Computed values

compound & system & method & remark & result \\
\hline
reaction Mo(PhMe)2* → Mo(cyclo[C(CH2)CHCHCHCHCH])(PhMe)* + H* on Mo(110) precovered with 9.1 H per nm² & simulation cell of 1.75 nm² in the surface plane & harmonic transition-state theory on RPBE//rev-vdW-DF2 & may be too fast, as any rise to the separated fragments isn't counted; the reactant is unbound in this method, so this means little & decadic logarithm of the forward rate coefficient in s⁻¹ at 200 °C 11.1; decadic logarithm of the forward rate coefficient in s⁻¹ at 300 °C 11.4; decadic logarithm of the forward rate coefficient in s⁻¹ at 400 °C 11.7 \\
reaction HI* → H* + I* on Rh(111) precovered with 1.9 (EtCp) per nm² & simulation cell of 1.57 nm² in the surface plane & harmonic transition-state theory on optB88-vdW//rev-vdW-DF2 & the same calculation in rev-vdW-DF2 missed its lab check on clean surfaces' barriers; the saddle is mainly another motion than the bond's breaking & decadic logarithm of the forward rate coefficient in s⁻¹ at 200 °C 11.9; decadic logarithm of the forward rate coefficient in s⁻¹ at 300 °C 12.1; decadic logarithm of the forward rate coefficient in s⁻¹ at 400 °C 12.2; log10 of the reverse rate constant in s⁻¹ at 300 °C, per site at unit coverages -4.6 \\
reaction Ru(cymene)(tmm)* → Ru(cyclo[C(CH(CH3)2)CHCHC(CH2)CHCH])(tmm)* + H* on Ru(0001) precovered with 10.1 H per nm² & 1.59 nm² cell, cymene: p-cymene, tmm: trimethylenemethane & harmonic transition-state theory on rev-vdW-DF2 & this method missed its lab check on clean surfaces' barriers; the search may have missed a lower arrangement of the layer; may be too fast, as any rise to the separated fragments isn't counted & decadic logarithm of the forward rate coefficient in s⁻¹ at 200 °C 10.8; decadic logarithm of the forward rate coefficient in s⁻¹ at 300 °C 11.2; decadic logarithm of the forward rate coefficient in s⁻¹ at 400 °C 11.5 \\
the reaction HCOOH* → HCO* + OH* on Ir(111) precovered with 2.9 CH2CHCH2 per nm² & 1.03 nm² cell & harmonic transition-state theory on RPBE//rev-vdW-DF2 & the reactant is unbound in this method, so this means little & decadic logarithm of the forward rate coefficient in s⁻¹ at 200 °C 3.2; decadic logarithm of the forward rate coefficient in s⁻¹ at 300 °C 4.7; decadic logarithm of the forward rate coefficient in s⁻¹ at 400 °C 5.7 \\